First-principles data

Formula	Space group	System	Functional	ΔH_sol(C on N site) [eV]	ΔH_sol(C on N site) at saturation [eV]	Volume change per C atom substituting for N [Å3]
orthorhombic Hf4GaN2	Cmcm, no. 63	dilute-limit C incorporation	DFT (r2SCAN)	-2.05	0.01	2.3
rhombohedral Ti5Sn2N3	R-3m, no. 166	dilute-limit C incorporation	DFT (r2SCAN)	-1.88	-0.12	1.2
cubic Ti7TaN8	Fm-3m, no. 225	dilute-limit C incorporation	DFT (r2SCAN)	-0.88	0.10	1.3
hexagonal Ta2GaN	P6_3/mmc, no. 194	dilute-limit C incorporation	DFT (r2SCAN)	-1.41	-0.21	1.4